DFT results

Si–H bond cleavage in SiH(OH)2-H by OH⁻ in aqueous solution (3 further explicit waters, etchant at 1 mol/L, associative path) was studied in LC-ωPBE-D3(BJ)/SMD//B3LYP-D4 (remark: this method missed its lab check), where its Gibbs energy ΔG of the post-reactive complex relative to the reactants at infinite separation (25 °C) equals -93.6 kJ mol⁻¹.

Helium hopping between interstitial positions in Ta (tantalum metal) [Im-3m] (at the highest saddle for diffusion in three dimensions, He next to 3 Ta) was studied in DFT-r2SCAN, where its nearest He–Ta separation equals 1.92 angstrom, its shortest distance from He to any Ta site of the undistorted host lattice equals 1.69 angstrom and its jump length of He equals 1.17 angstrom.

Within DFT-r2SCAN, AlSb (space group F-43m) doped with Cd to 1.1×10²¹ cm⁻³ (6.25% substitution of Al) (periodic array of neutral dopants, at the undoped r2SCAN+rVV10 lattice, no spin-orbit coupling) (remark: the same calculation in HSE06 missed its lab check) is found to have a hole optical mass of 0.452 mₑ and a Drude plasma frequency of 1.81 eV.

Within PBEsol ΔSCF on r²SCAN+rVV10 geometries, a surface Ge atom (bonded to 2 Si and Ge, and to Si of the adsorbate; 0.4 Å below the adsorbate-free surface's top heavy atom) beside reacted Si2H6 (split into SiH3 (on Si) and SiH3 (on Ge)) on bare Si0.5Ge0.5(100), with buckled dimers (p(2×2)) (coverage 0.82 per nm²) (remark: its lab check passed, but had no case like this; one random arrangement of the alloy; a 3p hole stands in for the 3d one; other products may be lower) is found to have a Ge 3d5/2 core-level binding energy (CLBE, from the surface's pre-adsorption vacuum level, aligned to one measured peak) of 34.03 eV and a Ge 3d5/2 binding energy shift relative to the substrate peak of 0.11 eV.